DFT results

| formula | symmetry | case | functional | remark | result |
|---|---|---|---|---|---|
| Sn4SiCGe4 | P1 | - | r²SCAN | doubtful: the gap is so narrow that the bands may be crossed or inverted | calculated band gap 0.0 eV |
| Cd3ZnS3Te | P3m1 | (11-20) facet, 10.3 Å film | r²SCAN | - | surface energy 0.2 J/m2 |
| SnGe | P6_3/mmc | (0001) facet, 21.2 Å film, hydrogen-capped | HSE | - | calculated band gap 0.3 eV |
| rhombohedral BiFeO3 | R3c | Ag substituting for Bi, 1 in 6 | GGA-PBEsol | - | substitution energy 2.8 eV |
| MnFeSn4 | I422 | (100) facet, 12.9 Å film | HISS | - | calculated band gap 0.0 eV |
| delta-tungsten mononitride | P-6m2 | - | r2SCAN+SOC | - | density of states within about 0.4 eV of the Fermi level 0.517 states/eV per atom |
| Ti4InSiC2 | P-6m2 | (11-20) facet, 4.6 Å film | r²SCAN | - | density of states within about 0.2 eV of the Fermi level 0.543 states/eV per atom |
| LaLuCu2O2Se2 | P4mm | neutral antisite Cu on the Lu sublattice, 32-atom cell, from the pure elements | r²SCAN | - | defect formation energy 7.3 eV |
| PdAgS4 | P2/c | neutral antisite S on the Pd sublattice, 24-atom cell | r2SCAN+SOC | doubtful: the cell's symmetry or starting geometry may have kept it from a lower structure | density of states within about 0.4 eV of the Fermi level 0.481 states/eV per atom |
| CaPd2GaGe | P4/nmm | - | PET-OMAD-S (machine-learned potential) | - | shear modulus (Hill average) 17.65 GPa; Young's modulus (Hill average) 49.74 GPa; elastic constant C11 113.6 GPa; elastic constant C12 63.53 GPa; elastic constant C13 96.83 GPa; elastic constant C33 125.9 GPa |
| Co2CrS4 | P-42m | - | PBEsol+DMFT | - | largest lasting moment of a d shell in the paramagnet 0.665 μB; largest instantaneous moment of a d shell 1.944 μB; mass enhancement of the quasiparticles 1.734 |
| Cr5Al | Cmmm | - | N12 | doubtful | calculated band gap 0.0 eV |
| LaNiGa3 | I-4m2 | - | HSE | doubtful: it includes the strain energy of another functional's geometry | energy of formation -0.6 eV/atom |
| TiFeP | P-62m | (10-10) facet, 20.4 Å film | PET-OMat-S (machine-learned potential) | - | surface energy 2.3 J/m2 |
| PtCoRh4Al6 | Amm2 | - | r²SCAN | doubtful: it includes the strain energy of another functional's geometry | energy of mixing from PtCo5Al6 and PtRh5Al6 in the Cmmm structure 15.34 meV/atom |
| RbNaCdO2 | - | slab model of the (001) surface, about 7 Å thick (on the ordered crystal's own axes), with Tl for the outermost Rb | HISS | - | calculated band gap 3.2 eV |
| InAl2NAs2 | P3m1 | - | PET-OMat-S (machine-learned potential) | - | energy of formation -0.3 eV/atom |
| YScB4 | P6/mmm | neutral Y vacancy, 24-atom cell, from the pure elements | PET-OMat-S (machine-learned potential) | - | defect formation energy 3.9 eV |
| Fe2AgS3 | Cmce | Zn substituting for Ag, 1 in 4 | vdW-DF | - | density of states within about 0.4 eV of the Fermi level 0.786 states/eV per atom |
| Hf5NbRu4 | P4/mmm | (101) facet, 12.6 Å film | optB88-vdW | - | work function 4.0 eV |
| TaVN | P3m1 | (11-20) facet, 7.5 Å film | optPBE-vdW | doubtful: it includes the strain energy of another functional's geometry | surface energy 2.9 J/m2 |
| MgCu2SiS2Se2 | Fmm2 | (110) facet, 5.5 Å film | BEEF-vdW | - | electron affinity 4.3 eV |
| TiTaMnIr | F-43m | - | GGA-PBEsol | - | energy of formation -0.5 eV/atom |
| GeSi3C3Sn | P3m1 | neutral antisite Si on the Ge sublattice (site 1 of 2), 48-atom cell | r²SCAN | - | mean outward shift of the defect site's first shell of neighbours -0.032 Å; largest shift of a host atom 0.032 Å |